Computed values

## Sn2BiTaO6 (space group Amm2)
HSE06@PBE results
calculated energy gap: 3.33 eV

## rhombohedral LuAl3O6 (space group R3), (11-20) plane strained biaxially by +0.75%
PBE results
cell parameter along the c axis: 13.52 Å
mass density: 5.854 g cm⁻³
average nearest-neighbor distance: 1.922 Å
minimum first-shell distance around Lu: 2.136 Å
distance from Lu to its farthest first-shell neighbor: 2.375 Å
strain along the (11-20) plane normal: -0.534 %

## AlSb
PBE0@PBE results
calculated Eg (direct): 2.827 eV
measured: smallest direct gap = 2.22 eV (single crystal, 300 K, p-type, electroreflectance)

## beta-FeB (space group Pnma), (001) plane strained biaxially by +1.6%
PBEsol results
distance from B to its farthest first-shell neighbor: 1.804 Å
strain along the (001) plane normal: -1.183 %